DFT results

Al3P2As (space group Imm2), +0.5% biaxial strain in the (100) plane
functional: DFT-PBEsol
largest P–ligand distance in the first coordination shell: 2.381 Å
strain along the (100) plane normal: -0.317 %

AlBNP (space group #26), +1% biaxial strain in the (001) plane
functional: DFT-r2SCAN
largest P–ligand distance in the first coordination shell: 2.040 Å
strain along the (001) plane normal: -0.604 %

Al2In2PAsSb2 (space group Fmm2), +1% uniaxial strain along [100]
functional: DFT-HSE06
largest P–ligand distance in the first coordination shell: 2.586 Å
average Poisson strain: -0.254 %

Ge4RuP4 (space group #1), -1.5% biaxial strain in the (001) plane
functional: DFT-HSE06
largest P–ligand distance in the first coordination shell: 2.376 Å
strain along the (001) plane normal: 0.984 %

2-MnP4, -2% biaxial strain in the (010) plane
functional: DFT-HSE06
largest P–ligand distance in the first coordination shell: 2.328 Å
strain along the (010) plane normal: 0.619 %

GaAl3N3P (space group #8), -1.5% biaxial strain in the (010) plane
functional: DFT-r2SCAN
largest P–ligand distance in the first coordination shell: 2.224 Å
strain along the (010) plane normal: 0.996 %

B4PAsSb2 (space group #25), at 2 GPa
functional: DFT-HSE06
largest P–ligand distance in the first coordination shell: 2.039 Å
relative volume variation: -1.481 %

B3N2P (space group #44)
functional: DFT-PBEsol
largest P–ligand distance in the first coordination shell: 1.915 Å

AgPS (space group #62), +1.2% biaxial strain in the (001) plane
functional: DFT-r2SCAN
largest P–ligand distance in the first coordination shell: 2.413 Å
strain along the (001) plane normal: -1.229 %

Al6P5As (space group #21), at 3 GPa
functional: DFT-r2SCAN
largest P–ligand distance in the first coordination shell: 2.353 Å
relative volume variation: -3.125 %

In5P4Sb (space group #8), +1% uniaxial strain along [100]
functional: DFT-r2SCAN
largest P–ligand distance in the first coordination shell: 2.595 Å
average Poisson strain: -0.233 %

In6PSb5 (space group #21)
functional: DFT-r2SCAN
largest P–ligand distance in the first coordination shell: 2.613 Å

Ga2BP3 (space group #36), +1.5% uniaxial strain along [010]
functional: DFT-r2SCAN
largest P–ligand distance in the first coordination shell: 2.054 Å
average Poisson strain: -0.252 %

MoP2 (space group C2/m), -3% biaxial strain in the (001) plane
functional: DFT-r2SCAN
largest P–ligand distance in the first coordination shell: 2.705 Å
strain along the (001) plane normal: 1.884 %

white P (space group #2), at 1.5 GPa
functional: r²SCAN+D3(BJ)
largest P–ligand distance in the first coordination shell: 2.194 Å
relative volume variation: -10.37 %

Ga2Al2N3P (space group #35)
functional: DFT-r2SCAN
largest P–ligand distance in the first coordination shell: 2.223 Å

Al4P2AsSb (space group #38), +0.75% biaxial strain in the (001) plane
functional: DFT-r2SCAN
largest P–ligand distance in the first coordination shell: 2.451 Å
strain along the (001) plane normal: -0.724 %

CdSnPAs (space group #24)
functional: DFT-r2SCAN
largest P–ligand distance in the first coordination shell: 2.581 Å

Nb8AsP7 (space group #35), at 6 GPa
functional: DFT-r2SCAN
largest P–ligand distance in the first coordination shell: 2.541 Å
relative volume variation: -2.930 %

OsSi4P4 (space group #1), +3% uniaxial strain along [010]
functional: DFT-r2SCAN
largest P–ligand distance in the first coordination shell: 2.496 Å
average Poisson strain: -0.635 %